When acetic acid adsorbed on bare β-Ga2O3(010) (coverage 0.73 per nm², intact) is calculated with r²SCAN+rVV10 (remark: the surface is metastable, as it has a lower form; at best metastable, as a reacted form is lower in r2SCAN+rVV10; a bond of the surface opens), the shortest bond length between an O atom of the adsorbate and an Ga atom of the surface is 1.86 angstrom, the shortest bond length between an C atom of the adsorbate and an O atom of the surface is 1.47 angstrom, the minimum H···O distance of the O–H···O hydrogen bonds donated by the adsorbate is 1.50 angstrom, the largest C-O bond length change, adsorbed minus free molecule is 0.220 angstrom, the largest O-H bond length change, adsorbed minus free molecule is 0.043 angstrom and the largest change in d(C–C) from the free to the adsorbed molecule is 0.016 angstrom.